First-principles data

Y2ZnAs2Se [R3m]
functional: r²SCAN+rVV10
theoretical minimum direct energy gap: 0.64 eV

YScVO4 [Pnma]
functional: r²SCAN+U
theoretical minimum direct energy gap: 1.15 eV

NaSbF6 (sodium hexafluoroantimonate(V)) [R-3]
functional: HSE06
theoretical minimum direct energy gap: 7.82 eV

Cu3NiO5 [P-1]
functional: HSE06
theoretical minimum direct energy gap: 0.61 eV
crystallographic density Dx: 5.77 g/cm³

Na2CdGeS4 [Pc]
functional: HSE06
theoretical minimum direct energy gap: 3.57 eV

ZrMoO5 [P2_1/c]
functional: r²SCAN+rVV10
theoretical minimum direct energy gap: 3.26 eV

NiFeAl2S5 [Cm]
functional: r²SCAN+rVV10
theoretical minimum direct energy gap: 0.27 eV

SnO [Pmn21]
functional: HSE06
theoretical minimum direct energy gap: 2.77 eV
observed: SnO (P4/nmm): smallest direct gap 2.27 eV

BaMgTe2 [Fdd2]
functional: HSE06
theoretical minimum direct energy gap: 2.93 eV
crystallographic density Dx: 4.55 g/cm³

Tl6Mg5PdO16 [P2/m]
functional: r²SCANh
theoretical minimum direct energy gap: 1.72 eV
crystallographic density Dx: 7.98 g/cm³

ScSn2O3F [Cm]
functional: r2SCAN
theoretical minimum direct energy gap: 2.62 eV
bandgap calculated with spin–orbit coupling (SOC): 2.24 eV

Rb2NaMoO3F3 [R3m], nonmagnetic calculation
functional: HSE06
theoretical minimum direct energy gap: 5.52 eV
crystallographic density Dx: 4.11 g/cm³

Be2InSi2N5 [P2_1]
functional: r2SCAN
theoretical minimum direct energy gap: 1.86 eV

ZrV2O6 [Pbca]
functional: r²SCAN+U
theoretical minimum direct energy gap: 0.76 eV

Al(N3)3 [I-4]
functional: HSE06
theoretical minimum direct energy gap: 4.15 eV

YAl3S6 [I41/amd]
functional: r²SCAN+rVV10
theoretical minimum direct energy gap: 1.90 eV